First-principles data

Q: What does binary-encounter-Bethe (BEB) theory on Hartree-Fock orbitals with an ωB97M-V threshold give for gaseous MoO2Cl(OH) (name: chloro(hydroxo)dioxomolybdenum) (remark: not checked against measurements)?
A: The electron-impact ionization rate coefficient (Maxwellian electrons, kT = 2 eV) is 7.3e-17 m³/s, the electron-impact ionization rate coefficient (Maxwellian electrons, kT = 3 eV) is 9.2e-16 m³/s and the electron-impact ionization rate coefficient (Maxwellian electrons, kT = 5 eV) is 8.4e-15 m³/s.

Q: What does binary-encounter-Bethe (BEB) theory on G0W0 levels//ωB97X-D3(BJ) give for gaseous Nb(OH)4 (name: tetrahydroxoniobium) (remark: not checked against measurements)?
A: The electron-impact ionization rate coefficient (Maxwellian electrons, kT = 2 eV) is 5.2e-16 m³/s, the electron-impact ionization rate coefficient (Maxwellian electrons, kT = 3 eV) is 3.2e-15 m³/s, the electron-impact ionization rate coefficient (Maxwellian electrons, kT = 5 eV) is 1.8e-14 m³/s and the electron-impact ionization rate coefficient (Maxwellian electrons, kT = 10 eV) is 9.1e-14 m³/s.

Q: What does binary-encounter-Bethe (BEB) theory on G0W0 levels//ωB97X-D3(BJ) give for gaseous La(OEt)3 (name: triethoxolanthanum) (remark: not checked against measurements)?
A: The electron-impact ionization rate coefficient (Maxwellian electrons, kT = 2 eV) is 8.9e-16 m³/s, the electron-impact ionization rate coefficient (Maxwellian electrons, kT = 3 eV) is 6.7e-15 m³/s, the electron-impact ionization rate coefficient (Maxwellian electrons, kT = 5 eV) is 4.2e-14 m³/s and the electron-impact ionization rate coefficient (Maxwellian electrons, kT = 10 eV) is 2.1e-13 m³/s.

Q: What does binary-encounter-Bethe (BEB) theory on G0W0 levels//ωB97X-D3(BJ) give for gaseous Si(NH2) (name: amidosilicon) (remark: not checked against measurements)?
A: The electron-impact ionization rate coefficient (Maxwellian electrons, kT = 2 eV) is 8.8e-16 m³/s, the electron-impact ionization rate coefficient (Maxwellian electrons, kT = 3 eV) is 4.2e-15 m³/s, the electron-impact ionization rate coefficient (Maxwellian electrons, kT = 5 eV) is 1.8e-14 m³/s and the electron-impact ionization rate coefficient (Maxwellian electrons, kT = 10 eV) is 6.7e-14 m³/s.

Q: What does binary-encounter-Bethe (BEB) theory on Hartree-Fock orbitals with an ωB97M-V threshold give for gaseous Rh(acac)(C2H4) (name: (acetylacetonato)(ethylene)rhodium) (remark: not checked against measurements)?
A: The electron-impact ionization rate coefficient (Maxwellian electrons, kT = 2 eV) is 9.8e-16 m³/s.

Q: What does binary-encounter-Bethe (BEB) theory on G0W0 levels//ωB97X-D3(BJ) give for gaseous Zr(OtBu) (name: (tert-butoxo)zirconium) (remark: not checked against measurements)?
A: The electron-impact ionization rate coefficient (Maxwellian electrons, kT = 2 eV) is 4e-15 m³/s, the electron-impact ionization rate coefficient (Maxwellian electrons, kT = 3 eV) is 1.5e-14 m³/s, the electron-impact ionization rate coefficient (Maxwellian electrons, kT = 5 eV) is 5.6e-14 m³/s and the electron-impact ionization rate coefficient (Maxwellian electrons, kT = 10 eV) is 1.9e-13 m³/s.

Q: What does binary-encounter-Bethe (BEB) theory on G0W0 levels//ωB97X-D3(BJ) give for gaseous ZnMe2(thf) (name: dimethyl(tetrahydrofuran)zinc) (remark: not checked against measurements)?
A: The electron-impact ionization rate coefficient (Maxwellian electrons, kT = 2 eV) is 5e-16 m³/s, the electron-impact ionization rate coefficient (Maxwellian electrons, kT = 3 eV) is 4.1e-15 m³/s, the electron-impact ionization rate coefficient (Maxwellian electrons, kT = 5 eV) is 2.7e-14 m³/s and the electron-impact ionization rate coefficient (Maxwellian electrons, kT = 10 eV) is 1.4e-13 m³/s.

Task: estimate the binary-encounter-Bethe (BEB) theory on Hartree-Fock orbitals with an ωB97M-V threshold result for gaseous CrO2(NMe2)2 (name: bis(dimethylamido)dioxochromium) (remark: not checked against measurements; its ionization threshold is unsure).
Answer: electron-impact ionization rate coefficient (Maxwellian electrons, kT = 2 eV) 5e-16 m³/s, electron-impact ionization rate coefficient (Maxwellian electrons, kT = 3 eV) 3.4e-15 m³/s, electron-impact ionization rate coefficient (Maxwellian electrons, kT = 5 eV) 2.1e-14 m³/s and electron-impact ionization rate coefficient (Maxwellian electrons, kT = 10 eV) 1.2e-13 m³/s